Calculated properties

We ran r2SCANh on o-LuFeO3 and found that its calculated direct gap Eg^dir is 3.11 eV. Experiment gives LuFeO3 (Pnma) an optical gap of 2.06 eV (orthorhombic perovskite, powder, UV-visible absorbance).